{"compound": "In2O3 in the amorphous state", "system": "In atom (with a share of the trapped electrons; neighbours O at 2.16, 2.18, 2.19, 2.25 and 2.53 Å; nearest metal In at 2.85 Å; 3.92 Å from the defect) at interstitial H (charge -1; as a hydroxyl; nearest metals In at 2.6 Å, In at 2.7 Å, In at 2.8 Å, In at 3.5 Å and In at 3.6 Å)", "method": "HSE06 on r2SCAN geometries", "remark": "such values missed their lab check, which had only other elements; a learned potential made the glass; the structure isn't a minimum in HSE06; it may ionize in a larger cell; metals trap two of the electrons, and in HSE06 such forms are almost never as stable as charge +1; includes a lasting rearrangement of the glass", "quadrupole coupling C_Q of ¹¹⁵In [MHz]": -163, "field-gradient asymmetry η": 0.83}
{"compound": "SiO2(101) (α-cristobalite, 4.9 single silanols/nm²)", "system": "reaction O-AlMeCl* + NH2 → O-AlCl(CH2)* + NH3 (hydrogen abstraction by a radical; following O-H* + AlMe2Cl → O-AlMeCl* + CH4; the grafted Al is bonded to one O and one OH of the surface), A_cell = 1.63 nm²", "method": "HSE06-D3(BJ)//r2SCAN+rVV10", "remark": "not checked against measurements", "reaction energy (from the separated reactants to the separated products) [eV]": -0.34, "reaction energy (from the separated reactants to the adsorbed products, before desorption) [eV]": -0.44, "desorption energy of the gaseous product [eV]": 0.10}